Simulation summary

With PBEsol, we obtain for Ta2MnFe(110) [P4/mmm] (film thickness 4.3 Å) a surface energy γ of 2.72 J/m². With r2SCAN+SOC, we obtain for MgCuSb(10-10) [P63mc] (film thickness 15.0 Å) (remark: doubtful: it includes the strain energy of another functional's geometry) a surface energy γ of 0.95 J/m². Calculations on Mg5Sb(100) [Cmmm] (film thickness 4.4 Å) with PBEsol+D3(BJ) (remark: doubtful: it includes the strain energy of another functional's geometry) yield a surface energy γ of 0.97 J/m². With PET-OMAD-S (machine-learned potential), we obtain for Y2GaTe(11-20) [R-3m] (film thickness 10.1 Å) a surface energy γ of 1.03 J/m². With r2SCAN, we obtain for the (100) surface of LaIrAl3 [I4mm] (4.3 Å film) a surface energy γ of 1.34 J/m². With r2SCAN, we obtain for TiPd2Au4(100) [C2/m] (film thickness 4.5 Å) a surface energy γ of 1.40 J/m². Calculations on the (101) surface of CsHS [I4/m] (12.0 Å film) with PET-OMAD-S (machine-learned potential) yield a surface energy γ of 0.14 J/m². Calculations on the (11-20) surface of MgHf2C [R3m] (4.9 Å film) with r2SCAN yield a surface energy γ of 2.13 J/m². Calculations on the (100) surface of ScCo4Sb2 [P42/mnm] (10.9 Å film) with MACE-MPA-0 (machine-learned potential) yield a surface energy γ of 1.19 J/m². Calculations on ScNb2O6(010) [P21/c] (film thickness 7.1 Å) with SevenNet-l3i5 (machine-learned potential) yield a surface energy γ of 0.80 J/m². Calculations on Sc2NO(001) [C2/c] (film thickness 4.4 Å) with WC (remark: doubtful: it includes the strain energy of another functional's geometry) yield a surface energy γ of 1.53 J/m². With EAM (force field), we obtain for TiMo(010) [Pmmn] (film thickness 8.9 Å) a surface energy γ of 1.73 J/m².